First-principles data

crystal, space group, functional, result, lab value
CoWO₃(BO₃), P1̄, r²SCAN+U, density 5.88 g/cm³; energy above competing phases 126 meV/atom, -
MgAl₂O₄ spinel, Fd3̄m, DFT-r2SCAN, density 3.58 g/cm³; energy above competing phases -41 meV/atom; cohesive energy 6.15 eV/atom, "density = 3.58 g/cm³ (spinel, transparent ceramic), cohesive energy = 6.101 eV per atom"
W4MnSi2, Cmme, DFT-r2SCAN, density 14.38 g/cm³; energy above competing phases -5 meV/atom; cohesive energy 6.53 eV/atom; states at Fermi level 0.40 per eV per atom, -
Pt₃C, P3̄m1, DFT-r2SCAN, density 19.17 g/cm³; energy above competing phases 125 meV/atom; cohesive energy 6.04 eV/atom; states at Fermi level 1.11 per eV per atom, -
Nb₄V₁₂SiB₉, P4/mcc, DFT-r2SCAN, density 6.38 g/cm³; energy above competing phases 57 meV/atom; cohesive energy 6.18 eV/atom; states at Fermi level 0.48 per eV per atom, -
BaCdSnTe₄, Ama2, r²SCAN+rVV10, density 5.45 g/cm³; energy above competing phases 17 meV/atom; cohesive energy 3.25 eV/atom, -
MnO₂, Pbcn, r²SCAN+U, density 5.28 g/cm³; energy above competing phases 18 meV/atom, MnO2 (phase not stated): density = 4.83 g/cm³ (293 K)
BaCo₂SnN₂, P1̄, DFT-r2SCAN, density 6.03 g/cm³; energy above competing phases 92 meV/atom; cohesive energy 4.31 eV/atom; states at Fermi level 0.59 per eV per atom, -
Mg3Mo, Cmcm, DFT-r2SCAN, density 3.70 g/cm³; energy above competing phases 257 meV/atom; cohesive energy 2.43 eV/atom; states at Fermi level 0.32 per eV per atom, -
TaN₂, P1̄, DFT-r2SCAN, density 7.70 g/cm³; energy above competing phases 55 meV/atom; cohesive energy 6.92 eV/atom, -
YSi₂N₃, C2/m, DFT-r2SCAN, density 3.98 g/cm³; energy above competing phases 59 meV/atom; cohesive energy 6.03 eV/atom, -
Fe₂ZnGa₃Ge₂, P2₁/c, DFT-r2SCAN, density 7.17 g/cm³; energy above competing phases 74 meV/atom; cohesive energy 3.38 eV/atom; states at Fermi level 0.09 per eV per atom, -
FeIn₂SiSe₆, P1̄, r²SCAN+rVV10, density 5.35 g/cm³; energy above competing phases 89 meV/atom; cohesive energy 3.61 eV/atom, -
NaBiO2, Cc, r²SCAN+rVV10, density 7.23 g/cm³; energy above competing phases 33 meV/atom; cohesive energy 3.82 eV/atom, -
Sr₂MgAlN₃, P4₁, DFT-r2SCAN, density 4.27 g/cm³; energy above competing phases 26 meV/atom; cohesive energy 4.39 eV/atom, -
Mg₃FeInN₄, Cc, DFT-r2SCAN, density 4.26 g/cm³; energy above competing phases 41 meV/atom; cohesive energy 4.02 eV/atom, -
Ag2GaBO4, Cmc21, DFT-r2SCAN, density 6.65 g/cm³; cohesive energy 4.74 eV/atom, -
Cs₂Au₂Sn, P4₂/mmc, DFT-r2SCAN, density 6.07 g/cm³; energy above competing phases 170 meV/atom; cohesive energy 2.53 eV/atom; states at Fermi level 0.27 per eV per atom, -
Cr₃MnSi₄, R3, DFT-r2SCAN, density 5.56 g/cm³; energy above competing phases 57 meV/atom; cohesive energy 4.26 eV/atom; states at Fermi level 0.59 per eV per atom, -
CaSn₃, Pm3̄m, DFT-PBEsol, density 6.38 g/cm³; energy above competing phases -47 meV/atom; states at Fermi level 0.25 per eV per atom, density = 5.989 g/cm³ (298 K)
Be₄P₂Te, P3m1, r²SCAN+rVV10, density 3.42 g/cm³; energy above competing phases 91 meV/atom; cohesive energy 3.87 eV/atom, -
CuVO₃, R3c, DFT-r2SCAN, density 5.45 g/cm³; energy above competing phases 62 meV/atom; cohesive energy 5.27 eV/atom, -
InSbTe₃, R3m, r²SCAN+rVV10, density 6.40 g/cm³; energy above competing phases 15 meV/atom; cohesive energy 2.85 eV/atom, -
Cu₂ZnSnO₄, P2₁, r²SCAN+rVV10, density 6.34 g/cm³; energy above competing phases 68 meV/atom; cohesive energy 4.38 eV/atom, -
Y₂Pt₃Si, P2₁/m, DFT-r2SCAN, density 11.39 g/cm³; energy above competing phases 50 meV/atom; cohesive energy 6.24 eV/atom; states at Fermi level 0.40 per eV per atom, -
Zn₄PF₅, P2₁, r²SCAN+rVV10, density 4.90 g/cm³; energy above competing phases 53 meV/atom; cohesive energy 3.45 eV/atom, -
ScPtAl2, P4/mmm, DFT-r2SCAN, density 7.25 g/cm³; cohesive energy 4.98 eV/atom; states at Fermi level 0.508 per eV per atom, -
Zr₂FeN, P6₃/mmc, DFT-PBEsol, density 7.33 g/cm³; energy above competing phases 298 meV/atom; states at Fermi level 0.43 per eV per atom, -
Ra₂Ni₂O₅, R32, r²SCAN+U, density 6.15 g/cm³, -
Ni2OH2, P1, r²SCAN+rVV10, density 4.57 g/cm³; energy above competing phases 55 meV/atom; cohesive energy 4.05 eV/atom; states at Fermi level 0.46 per eV per atom, -
Fe₃Ni, P4/mmm, DFT-r2SCAN, density 8.11 g/cm³; energy above competing phases 25 meV/atom; cohesive energy 4.70 eV/atom; states at Fermi level 0.56 per eV per atom, -
Ga₇B₃, C2/m, DFT-r2SCAN, density 5.19 g/cm³; energy above competing phases 95 meV/atom; cohesive energy 3.75 eV/atom; states at Fermi level 0.17 per eV per atom, -